{"formula": "AgZnAlSe3", "sg": "P1, no. 1", "xc": "HSE12s", "average volume per atom [Å³ per atom]": 24.2}